First-principles data

(0001) surface of α-Al₂O₃, hydroxylated with 15.3 bridging OH per nm², reaction O-H* + (O)2SiCl2* → (O)3SiCl* + HCl (later ligand exchange; following O-H* + SiCl4 → O-SiCl3* + HCl and then O-H* + O-SiCl3* → (O)2SiCl2* + HCl; the grafted Si is bonded to two O of the surface), 1.37 nm² cell by rev-vdW-DF2//r2SCAN+rVV10 (remark: not checked against measurements) => reaction energy to the separated products 0.58 eV, ΔE_rxn to the adsorbed products, prior to product desorption 0.15 eV, energy of desorption of the volatile reaction product 0.44 eV
uncovered (110) face of molybdenum, band of the antisymmetric C-H stretch of CH3 bonded to N (2 modes per cell) at the reacting site before the step NMe2* → MeN=CH2* + H* (earlier: NMe2 is adsorbed alone), 1.1 nm² cell by r2SCAN+rVV10 => average bond length for the stretching mode 1.098 Å, longitudinal Cartesian force constant between the bonded atoms 28.4 eV/Å²
MgO (#225), N–vacancy defect pair (N(O)–v(Mg)), charge -1, spin 1, about C2v symmetry, nucleus: Mg with 5 O at 2.01 to 2.09 Å and 1 N at 2.24 Å, 2.24 Å from the atom with the most spin by DFT-HSE06 => magnesium-25 quadrupole coupling constant eQV_zz/h 4.64 MHz, EFG asymmetry parameter η 0.05, atomic spin population (Voronoi partitioning) 0.031 electrons, s-projected spin magnetization within the atom's PAW sphere 0.001 electrons, spin-up minus spin-down p occupation in the atom's PAW sphere 0.005 electrons, d-projected spin magnetization within the atom's PAW sphere 0.004 electrons
hydroxylated bixbyite In₂O₃(111) surface with 3.4 bridging OH groups per nm², O atom (in C2H6GaO; bonded to H and Ga; accepting an H bond from O) of the adsorbed product of the step O-GaEt2* + H2O → O-GaEt(OH)* + C2H6 (earlier: GaEt3 binds at O-H and loses Et as C2H6), coverage 0.56 per nm² by r2SCAN ΔSCF on r2SCAN+rVV10 geometries (remark: not checked against measurements; the product may have lower forms) => ΔBE(O 1s) vs. gas-phase H₂O (reference O bonded to 2 H) -3.87 eV, initial-state component of the O 1s binding energy shift with respect to O coordinated by 2 H atoms in gaseous H₂O -1.00 eV, O 1s BE shift due to final-state effects, referenced to O with 2 bonded H neighbors in H₂O vapor -2.87 eV
bulk CdF₂ crystal (Fm-3m), etch reaction CdF2(s) + CO(g) → CdF2(CO)(g) by RPBE//r2SCAN+rVV10 (remark: only r2SCAN+rVV10 has a lab check's verdict) => ΔE_overall per atom removed 1.43 eV
baddeleyite-type HfO₂, Os dopant on a Hf site (Os(Hf)), charge -1, spin 1/2, about C1 symmetry, nucleus: Hf with 7 O at 2.05 to 2.23 Å, 3.16 Å from the atom with the most spin by DD-PBE0 on HSE06 geometries => atomic spin population (Voronoi partitioning) 0.000 electrons
amorphous In-Ga-Zn-O (In:Ga:Zn = 1:1:4), Zn atom (bonded to 3 O and 1 H; to 4 O without the defect; 1.43 Å from the defect) at an O vacancy holding one H (charge -1; as H on metal; the missing O was bonded to 1 Ga and 2 Zn; nearest metals Zn at 1.4 Å, Ga at 1.8 Å, Zn at 2.0 Å, Zn at 3.4 Å and In at 3.6 Å) by HSE06 on r2SCAN geometries (remark: such values missed their lab check; a learned potential made the glass; it may ionize in a larger cell; metals trap two of the electrons, and in HSE06 such forms are almost never as stable as charge +1) => C_Q (e²qQ/h) of ⁶⁷Zn 27.3 MHz
hexagonal wurtzite Zn₀.₆₇Mg₀.₃₃O(0001) slab between the C-terminated (111) surfaces of two TiC electrodes shorted together, 8 cation planes thick, ordered alloy with zigzag chains of the rarer cation, rock-salt TiC strained to fit the film, single domain, at the interface that the polarization points away from by r2SCAN+rVV10 (remark: not checked against measurements; the electrode is strained by up to 6.1%; an electrode reconstructed; an interface reacted; the film reconstructed here) => areal number density of film Zn to electrode Ti contacts 3.7 per nm², shortest Zn(film)–Ti(electrode) distance 2.80 Å, average Zn–Ti contact length (Zn in the film, Ti in the electrode) 2.80 Å
amorphous In-Ga-Zn-O (In:Ga:Zn = 1:3:2), O atom (bonded to 2 Ga and 2 Zn; to 2 Ga and 1 Zn without the defect; 3.07 Å from the defect) at an O vacancy holding one H (charge +1; as H on metal; the missing O was bonded to 2 Ga and 1 Zn; nearest metals Ga at 1.8 Å, Zn at 2.0 Å, Ga at 2.8 Å, Zn at 3.3 Å and Ga at 3.5 Å) by LAK on r2SCAN geometries (remark: such values missed their lab check; a learned potential made the glass; includes a lasting rearrangement of the glass) => ¹⁷O C_Q -2.99 MHz
reaction Al(iPr-amd)(CH3)2* → Al(CH3)2* + iPr-amd* on Al/Cu-terminated η2-CuAl(001) (axes b < c < a), iPr-amd: N,N'-diisopropylacetamidinate by rev-vdW-DF2 (remark: this method missed its lab check) => activation barrier relative to the adsorbed reactant 0.10 eV, energy of the activated complex relative to the reactant in the gas phase -1.15 eV
phosphorus–oxygen bond rupture in a cluster model of P2O5–SiO2 glass, PO(OH)₂-OPO(OH)₂, on reaction with H₃PO₄ in aqueous media, 3 further explicit waters, etchant at 1 mol/L, associative path by ωB97M-V/SMD//B3LYP-D4 (remark: this method missed its lab check; the change with temperature is unreliable) => Gibbs free energy of activation ΔG‡ at 80 °C for the greatest climb from the reactants or any previously reached minimum 103.7 kJ/mol, log10 of the per-bond transition state theory rate in s⁻¹ at 80 °C in 1 M etchant -2.5, Gibbs free energy of activation ΔG‡ at 160 °C for the greatest climb from the reactants or any previously reached minimum 113.2 kJ/mol, log10 of the per-bond transition state theory rate in s⁻¹ at 160 °C in 1 M etchant -0.7
cubic Y₂O₃, Hf–Si defect pair (Hf(Y)–Si(Y)), in its lowest form at each charge by DFT-r2SCAN (remark: not checked against measurements) => lowest principal elastic dipole moment at charge 0 (positive sign: defect expands the lattice) -17.6 eV, P2 (q = 0), elastic dipole tensor eigenvalue with P1 ≤ P2 ≤ P3 (positive for expansion) -11.7 eV, largest eigenvalue of the defect force-dipole tensor at charge 0 (positive when the defect expands the lattice) 0.5 eV